Computed values

Formula	Case	Functional	Maximum force opposing ejection of the O atom [eV/Å]	Outward normal displacement of O at peak force [Å]	Ejection angle from the surface normal as the O clears the surface [deg]	Lateral kinetic energy of the O atom as it clears the surface [eV]	Slab kinetic energy as the O atom clears the surface [eV]	Largest slab-atom displacement at the moment the ejected O comes clear [Å]
(111) surface of aluminum, initially bare, with 7.3 oxygen atoms added per square nanometer	recoil ejection of O from the surface, 0.83 nm² slab at 0 K, outermost O with 3 bonds to substrate Al, launched at 10.56 eV along the outward normal, single run	r2SCAN molecular dynamics	5.67	0.89	14	0.04	0.85	1.18
bare α-Al2O3(1-102)	recoil ejection of O from the surface, kick along the outward normal to the O atom, which has 4 O-Al bonds to the surface and lies 0.92 Å below the highest atom, 1.22 nm² cell at 0 K, one trajectory after a recoil of 13.66 eV	r2SCAN molecular dynamics	4.80	1.61	21	0.05	1.26	1.01